When orthorhombic InB3N4 (Imm2) is calculated with rev-vdW-DF2, the calculated band gap is 0.00 eV.